Compound & Case & Functional & Remark & Adsorbate binding energy E$_{b}$ (more negative = stronger binding) [eV] \\
\hline
SiMe3Cl adsorbed on α-quartz SiO2(0001) with 9.7 geminal silanols per nm² & molecular adsorption, coverage 0.70 nm⁻² & RPA+rSE@PBEsol//r2SCAN+rVV10 & not checked against measurements & -0.34 \\
TaCl$_{5}$ adsorbate on a bare silicon (100) substrate, p(2×2) buckled-dimer surface & molecular adsorption, coverage 0.85 nm⁻² & ωB97M-V//r2SCAN+rVV10 & the same calculation in r2SCAN+rVV10 missed its lab check; partly dissociated, with a bond stretched by over 18%; at best metastable, as a reacted form is lower in r2SCAN+rVV10 & -2.49 \\